Simulation summary

* ordered Hf₁.₅Zr₀.₅Ni₂GaSb [C2]: r2SCAN enthalpy of formation -0.7 eV per atom
* CuSiAsS [R3m]: PET-OMAD-S (machine-learned potential) enthalpy of formation -0.3 eV per atom
* ordered Ba₀.₅Sr₃.₅PdAu₃ [Fmm2]: r2SCAN enthalpy of formation -0.8 eV per atom
* BaCuAg₂In [I4mm]: PET-OMat-S (machine-learned potential) enthalpy of formation -0.2 eV per atom
* AgCu3Al2 [P3m1]: PET-OMAD-S (machine-learned potential) enthalpy of formation 0.0 eV per atom
* ZnIn₂SnSb₄ [I-42m]: r2SCAN enthalpy of formation -0.2 eV per atom
* Mg2Zn2S3Se [P4/mmm]: rMS-RPBEl enthalpy of formation -0.8 eV per atom
* Sr₂YSbO₆ [R-3]: vdW-DF2 (remark: doubtful: it includes the strain energy of another functional's geometry) enthalpy of formation -2.8 eV per atom
* PdCuZnAl [F-43m]: BEEF-vdW (remark: doubtful: it includes the strain energy of another functional's geometry) enthalpy of formation -0.4 eV per atom
* InAl₂PSb₂ [P3m1]: rev-vdW-DF2 (remark: doubtful: it includes the strain energy of another functional's geometry) enthalpy of formation -0.1 eV per atom
* Pt₅Ag₃ [Cmmm]: LDA (remark: doubtful: it includes the strain energy of another functional's geometry) enthalpy of formation 0.1 eV per atom
* LaTl₅S₄ [C2/m]: PBEsol enthalpy of formation -0.8 eV per atom